Calculated properties

According to r2SCANh, Ga4GeTe4 (Cc, no. 9) has a magnetic moment per atom of 0.0 μB per atom.

At the DFT-r2SCAN level, TiRe5O18 (P-3m1, no. 164) shows a magnetic moment per atom of 0.0 μB per atom.

According to DFT-r2SCAN, Li4PdH5 (I4/m, no. 87) has a magnetic moment per atom of 0.0 μB per atom.

At the r2SCAN+rVV10 level, (NF3)2·HF (C2, no. 5) shows a magnetic moment per atom of 0.0 μB per atom.

At the DFT-r2SCAN level, Mg4NiGa12 (Im-3m, no. 229) shows a magnetic moment per atom of 0.0 μB per atom.

At the r2SCAN+rVV10 level, NOF3 (P21/c) shows a magnetic moment per atom of 0.0 μB per atom.

At the DFT-PBEsol level, Ag3TeSe2 (Imm2) shows a magnetic moment per atom of 0.0 μB per atom.

According to r2SCAN+rVV10, Au3NbTe4 (P2/m, no. 10) has a magnetic moment per atom of 0.0 μB per atom.

According to DFT-r2SCAN, Si16BC14N (Pmm2, no. 25) has a magnetic moment per atom of 0.0 μB per atom.

At the DFT-PBEsol level, Ta5As4Se (P-6m2, no. 187) shows a magnetic moment per atom of 0.0 μB per atom.

According to DFT-r2SCAN, HfZr2As2Te2 (R-3m, no. 166) has a magnetic moment per atom of 0.0 μB per atom.

According to DFT-r2SCAN, Mg2ZnN2 (R-3m, no. 166) has a magnetic moment per atom of 0.0 μB per atom.

According to DFT-r2SCAN, GaAl6Sb7 (R3m, no. 160) has a magnetic moment per atom of 0.0 μB per atom.

At the r2SCAN+rVV10 level, Cs3Rb5(SH)4I4 (P4, no. 75) shows a magnetic moment per atom of 0.0 μB per atom.

According to DFT-r2SCAN, CuAu-type NiPt has a magnetic moment per atom of 0.6 μB per atom. In the lab, NiPt (disordered, Fm-3m) shows a saturation moment per atom of 0.25 μB (disordered, vibrating sample magnetometer).

According to DFT-r2SCAN, MnP-type PdSi has a magnetic moment per atom of 0.0 μB per atom.

At the DFT-r2SCAN level, TbPd2As2 (I4/mmm, no. 139) (remark: 4f moments left out) shows a magnetic moment per atom of 0.0 μB per atom.

According to r2SCAN+rVV10, Zn6As2Se3 (I-4m2) has a magnetic moment per atom of 0.0 μB per atom.

According to DFT-r2SCAN, CuNiSe2 (P-3m1, no. 164) has a magnetic moment per atom of 0.3 μB per atom.

According to DFT-r2SCAN, Ta2O3F3 (Pmmm, no. 47) (remark: the magnetic order is undecided) has a magnetic moment per atom of 0.0 μB per atom.

At the r2SCAN+U level, MnRhO4 (I4_1md, no. 109) shows a magnetic moment per atom of 0.3 μB per atom.

According to DFT-r2SCAN, Cu2MgS3 (Cc) has a magnetic moment per atom of 0.0 μB per atom.

At the r2SCAN+rVV10 level, Li2CaSn2Te4 (R-3m, no. 166) shows a magnetic moment per atom of 0.0 μB per atom.

According to r2SCAN+rVV10, CuI (C2/m, no. 12) has a magnetic moment per atom of 0.0 μB per atom.

According to DFT-r2SCAN, Mn3FeNi6 (Pm, no. 6) has a magnetic moment per atom of 1.8 μB per atom.

According to DFT-r2SCAN, Fe7Ni5 (Cmmm, no. 65) has a magnetic moment per atom of 2.0 μB per atom.

According to HSE06+D3, CuSi2BP4 (I-42m, no. 121) has a magnetic moment per atom of 0.0 μB per atom.

According to DFT-r2SCAN, BaSr4Ti8Sn3O24 (Pmmm) has a magnetic moment per atom of 0.0 μB per atom.

At the DFT-r2SCAN level, orthorhombic CaVO3 shows a magnetic moment per atom of 0.2 μB per atom.

According to DFT-r2SCAN, Li3OF (R-3c) has a magnetic moment per atom of 0.0 μB per atom.

At the DFT-r2SCAN level, Ca2AgN (P-1, no. 2) shows a magnetic moment per atom of 0.0 μB per atom.

According to r2SCAN+rVV10, monoclinic NbTe2 has a magnetic moment per atom of 0.0 μB per atom.